Computed values

[PBEsol ΔSCF on r2SCAN+rVV10 geometries] Ni(111) (clean surface), surface Ni atom (bonded to 9 Ni, and to Ti of the adsorbate; level with the adsorbate-free surface's top heavy atom; one of 2 alike) beside the adsorbed product of the step Ti(NMe2)4 → Ti(NMe2)3* + NMe2*, surface concentration Γ = 1.20 nm⁻² (remark: its lab check passed, but had no case like this; the product may have lower forms; about the mean of a spin-split line): core-level Ni 2p3/2 binding-energy shift (relative to the substrate's own line) = -0.28 eV
[RPBE ΔSCF on r2SCAN+rVV10 geometries] bare NiSi (010) substrate (Pnma axes, b < a, c), surface Ni atom (bonded to 4 Si, and to Ti of the adsorbate; 0.1 Å below the adsorbate-free surface's top heavy atom) beside intact adsorbed Ti(OMe)4, surface concentration Γ = 0.89 nm⁻² (remark: its lab check passed, but had no case like this; the thin slab distorts; the surface is metastable, as it has a lower form; partly dissociated, with a bond stretched by over 18%): core-level Ni 2p3/2 binding-energy shift (relative to the substrate's own line) = -0.25 eV
[r2SCAN ΔSCF on r2SCAN+rVV10 geometries] Ru(0001), with a quarter layer of O in hcp hollows (2×2), Ni atom (bonded to 4 C, and to 3 Ru of the surface) of intact adsorbed NiCp2, coverage 0.99 per nm² (remark: not checked against measurements; partly dissociated, with a bond stretched by over 18%; less sure for a transition metal in a compound): core-level Ni 2p3/2 binding-energy shift (relative to Ni bonded to 4 C in gaseous Ni(CO)4, after adding the adsorbate-free surface's work function) = -4.84 eV, initial-state part of the Ni 2p3/2 shift (relative to Ni bonded to 4 C in gaseous Ni(CO)4, after adding the adsorbate-free surface's work function) = -1.93 eV, final-state (screening) part of the Ni 2p3/2 shift (relative to Ni bonded to 4 C in gaseous Ni(CO)4, after adding the adsorbate-free surface's work function) = -2.91 eV